First-principles data

With r²SCAN ΔSCF on HSE06 geometries, we obtain for an O atom (bonded to 2 Al at 1.71 to 2.11 Å and 1 Ga at 1.85 Å; 1.5 Å from the defect's centre; 0.9 Å into the amorphous Al2O3 from the interface) at an O vacancy (charge +2; at the interface) in a stack of Al2O3 on cation-terminated In0.5Ga0.5As(001) (remark: atoms' shifts narrowly missed their lab check; one small model of the interface; the alloy is an ordered stand-in) a core-level O 1s binding-energy shift (relative to the same atom without the defect) of 0.61 eV. With r²SCAN + one-dimensional multiphonon theory with HSE06 coupling, we obtain for Mg on Hf's site next to interstitial H in HfZrO4 in Pc (net spin 1 μB at charge +2 and 0 μB at charge +1, in a metastable form at charge +1) (remark: one charge would lose its carrier to a band; the host also self-traps holes; from an extrapolated curve; such values missed their lab check badly, and real capture can be far faster) a direct multiphonon capture cross-section at 300 K (hole capture at charge +1) of 7.6e-22 cm². Calculations on a Zr atom (in C6H17N2OZr; bonded to 2 N and O, and to 2 O of the surface) of the adsorbed product of the step O-Zr(NEtMe)3* + H2O → O-Zr(NEtMe)2(OH)* + HNEtMe (earlier: Zr(NEtMe)4 binds at O-H and loses NEtMe as HNEtMe) on hydroxylated hexagonal La2O3(0001), with 10.0 OH per nm² (coverage 0.83 per nm²) with r²SCAN on r²SCAN+rVV10 geometries (remark: one of several forms of this termination; the surface is metastable, as it has a lower form; the product may have lower forms) yield a Bader charge of Zr (ground state) of 2.49 e. With r²SCAN+rVV10//rev-vdW-DF2, we obtain for the reaction Si2H6* → SiH3SiH2* + H* on Rh(111) precovered with 2.5 Me-amd per nm² (1.57 nm² cell, Me-amd: N,N'-dimethylacetamidinate) (remark: the same calculation in rev-vdW-DF2 missed its lab check on clean surfaces' barriers; the saddle has no imaginary mode on a rigid slab; the saddle is mainly another motion than the bond's breaking; the slab's lower magnetic state isn't used; further bonds break past the saddle) an energy of the transition state relative to the gas-phase reactant of -0.14 eV.